[transition-state theory on rev-vdW-DF2//r2SCAN+rVV10] bare Ru(0001), reaction C6H9* + H2O → BuCCH + OH* at a full inhibitor layer of 1-hexyne (bound by BuCCH → C6H9* + ½ H2; 6.3 per nm²), 1.57 nm² cell, gas at 10 Pa (remark: r2SCAN+rVV10 missed its lab check on layers' densities and losses; a higher saddle may lie on the way; a lower path may exist): Arrhenius activation energy of the reaction from the adsorbed state (250 °C) = 1.21 eV, log10 of the rate constant of the reaction from the adsorbed state in s⁻¹ (250 °C) = -2.0, log10 of the reaction probability per collision (250 °C) = -16.4
[transition-state theory on optB88-vdW//r2SCAN+rVV10] bare W(110) surface, reaction SiH3(NiPr2) → SiH2(NiPr2)* + H* (SiH3(NiPr2) = (diisopropylamino)silane) at a full inhibitor layer of butanethiol (bound by BuSH → C4H9S* + ½ H2; 6.1 per nm²), 1.48 nm² periodic slab, gas held at 10 Pa (remark: not checked against measurements; from a constrained structure, not a true saddle; with estimated vibrations): Arrhenius activation energy of the reaction from the adsorbed state (250 °C) = 6.01 eV, log10 of the rate constant of the reaction from the adsorbed state in s⁻¹ (250 °C) = -45.9, log10 of the reaction probability per collision (250 °C) = -59.6
[transition-state theory on rev-vdW-DF2//r2SCAN+rVV10] bare TiN(100) slab, reaction [C8H18O3P]* + Mo(CO)6 → [C8H18O3P]Mo(CO)5* + CO at a full inhibitor layer of octylphosphonic acid (bound by OctPO3H2 → PC8H18O3* + ½ H2; 5.0 per nm²), 1.78 nm² periodic slab, gas held at 10 Pa (remark: not checked against measurements; from a constrained structure, not a true saddle; its electronic state is in doubt; with estimated vibrations): Arrhenius activation energy of the reaction from the adsorbed state (250 °C) = 4.06 eV, log10 of the rate constant of the reaction from the adsorbed state in s⁻¹ (250 °C) = -28.5
[transition-state theory on HSE06-D3(BJ)//r2SCAN+rVV10] amorphous HfO₂ with 6.7 OH/nm², reaction O-H* + HfCl4 → O-HfCl3* + HCl at a full inhibitor layer of 1-hexyne (bound by BuCCH + OH* → C6H9* + H2O; 5.0 per nm²), less one molecule per cell,, 1.19 nm² periodic slab, gas held at 10 Pa (remark: not checked against measurements; from a constrained structure, not a true saddle; one patch of a glass that a learned potential made; the true top may be higher; with estimated vibrations): Arrhenius activation energy of the reaction from the adsorbed state (250 °C) = 0.09 eV, log10 of the rate constant of the reaction from the adsorbed state in s⁻¹ (250 °C) = 10.5, log10 of the reaction probability per collision (250 °C) = -0.5